{"formula": "trigonal PtPd2", "sg": "P-3m1, No. 164", "case": "+2% (0001) biaxial strain", "xc": "PBEsol", "mean atomic volume [A^3/atom]": 15}
{"formula": "tetragonal Ti2Ru3IrAl2", "sg": "P4/mmm, No. 123", "xc": "HSE06", "mean atomic volume [A^3/atom]": 14}
{"formula": "trigonal Sc2InAlN4", "sg": "P3m1, No. 156", "case": "pressurized to 4 GPa", "xc": "PBEsol", "remark": "doubtful: the cell's symmetry or starting geometry may have kept it from a lower structure", "mean atomic volume [A^3/atom]": 13}
{"formula": "orthorhombic Mg2C3", "sg": "Pnnm, No. 58", "case": "-3.6% (001) biaxial strain", "xc": "PBEsol", "mean atomic volume [A^3/atom]": 12}
{"formula": "tetragonal BaZrN2", "sg": "P4/nmm, No. 129", "xc": "HSE06", "mean atomic volume [A^3/atom]": 18}
{"formula": "ScInGa2N4", "sg": "R-3m", "xc": "PBEsol", "mean atomic volume [A^3/atom]": 11}
{"formula": "SrMgSb", "sg": "I4/mmm", "xc": "SOGGA", "mean atomic volume [A^3/atom]": 29}
{"formula": "TiIrCoAl", "sg": "F-43m", "case": "at 4 GPa", "xc": "PBEsol", "mean atomic volume [A^3/atom]": 13}